bcc Fe (Im-3m), -2.4% uniaxial strain along [111] / LDA+SOC / density of states within about 0.2 eV of the Fermi level 1.022 states/eV per atom / largest spin moment on one atom 1.989 μB / largest orbital moment on one atom, in size 0.045 μB [measured: unstrained Fe (bcc, Im-3m): ordered moment 2.2 μB (for Fe, 0 K, neutron diffraction)]
CoFe (No. 12) / PBEsol / density of states within about 0.2 eV of the Fermi level 1.763 states/eV per atom / mean Fermi velocity 2.282 10⁵ m/s / spin polarisation near the Fermi level 19.79 % / largest spin moment on one atom 0.393 μB [measured: Fe0.5Co0.5 (alloy): ordered moment 2.9 μB (for Fe, neutron diffraction)]
TaMoCo5Pt (P4/mmm) / MGGAC / density of states within about 0.2 eV of the Fermi level 0.449 states/eV per atom / spin polarisation near the Fermi level 11.18 % / largest spin moment on one atom 0.755 μB
La2Ir3NiP4 (No. 115) / r2SCAN+rVV10 / density of states within about 0.2 eV of the Fermi level 0.558 states/eV per atom
SbAlBP3 (Imm2) / BLYP / density of states within about 0.2 eV of the Fermi level 0.194 states/eV per atom
Fe2Ga3 (P-3m1) / LDA / density of states within about 0.2 eV of the Fermi level 0.889 states/eV per atom / spin polarisation near the Fermi level -58.75 % / shear modulus (Hill average) 63.32 GPa / Young's modulus (Hill average) 163.5 GPa / elastic constant C11 214.1 GPa / elastic constant C12 113.8 GPa
SnSi8C (R3m), -1.6% uniaxial strain along [11-20] / HSE06 / density of states within about 0.2 eV of the Fermi level 0.094 states/eV per atom / energy relative to the unstrained cell 1.580 meV/atom / uniaxial stress, positive in tension -1.878 GPa
CrCo4Rh2Pd (No. 115) / PBEsol (remark: doubtful) / density of states within about 0.2 eV of the Fermi level 1.320 states/eV per atom / spin polarisation near the Fermi level -40.88 % / largest spin moment on one atom 1.625 μB
Ti4NiRh (No. 123), (001)-plane biaxial strain: -3% / PBEsol (remark: doubtful: the average over energy may be far from the value at the Fermi level itself, and can even change the other way) / density of states within about 0.2 eV of the Fermi level 0.696 states/eV per atom
CoAu5 (No. 12) / N12 / density of states within about 0.2 eV of the Fermi level 0.759 states/eV per atom / spin polarisation near the Fermi level -63.84 % / largest spin moment on one atom 1.674 μB
K2WCl4I2 (No. 139) / LAK / density of states within about 0.2 eV of the Fermi level 0.979 states/eV per atom
Zr2CoZn (No. 123) / r²SCAN (remark: not the ground state; doubtful) / density of states within about 0.2 eV of the Fermi level 0.725 states/eV per atom / mean Fermi velocity 3.241 10⁵ m/s
PdNiGe2 (P4mm) / r²SCAN / density of states within about 0.2 eV of the Fermi level 0.281 states/eV per atom / mean Fermi velocity 6.687 10⁵ m/s
CaHgAs (No. 186), fixed CaAuAs cell / LDA / density of states within about 0.2 eV of the Fermi level 0.347 states/eV per atom
Ta2TiMoSi4 (No. 25), +0.5% uniaxial strain parallel to [010] / PBEsol / density of states within about 0.2 eV of the Fermi level 0.434 states/eV per atom / energy relative to the unstrained cell 0.200 meV/atom / uniaxial stress, positive in tension 0.994 GPa
Pt2Ni3Al5 (No. 12), (001)-plane biaxial strain: -1.5% / HSE06 / density of states within about 0.2 eV of the Fermi level 0.275 states/eV per atom / energy relative to the unstrained cell 6.335 meV/atom / mean in-plane stress, positive in tension -5.459 GPa
IrRu8 (No. 139) / LDA / density of states within about 0.2 eV of the Fermi level 1.030 states/eV per atom
Al4GaN4As (No. 119), +3% uniaxial strain parallel to [001] / MVS / density of states within about 0.2 eV of the Fermi level 0.098 states/eV per atom
CoTaMo4 (No. 65), fixed TiTaMo4 cell / AM05 / density of states within about 0.2 eV of the Fermi level 1.082 states/eV per atom / spin polarisation near the Fermi level 7.62 % / largest spin moment on one atom 1.458 μB
Cs2Lu2Bi2S (I4/mmm), +1.6% uniaxial strain along [100] / PBEsol / density of states within about 0.2 eV of the Fermi level 0.289 states/eV per atom / energy relative to the unstrained cell 2.250 meV/atom / uniaxial stress, positive in tension 1.286 GPa
VMn2GaO6 (No. 146), (0001)-plane biaxial strain: -0.8% / r²SCAN / density of states within about 0.2 eV of the Fermi level 0.235 states/eV per atom / spin polarisation near the Fermi level 100 % / largest spin moment on one atom 4.129 μB / energy relative to the unstrained cell 1.635 meV/atom / mean in-plane stress, positive in tension -3.068 GPa
NaCl-type mercuric oxide, external pressure of 8 GPa / PBEsol / density of states within about 0.2 eV of the Fermi level 0.368 states/eV per atom / mean Fermi velocity 3.364 10⁵ m/s
Mg3Pd4Ga2 (P-3m1), +2.4% biaxial strain in the (0001) plane / LDA / density of states within about 0.2 eV of the Fermi level 0.374 states/eV per atom
Ta2Cr3C2N3 (No. 156), (0001)-plane biaxial strain: -2.25% / LDA / density of states within about 0.2 eV of the Fermi level 0.242 states/eV per atom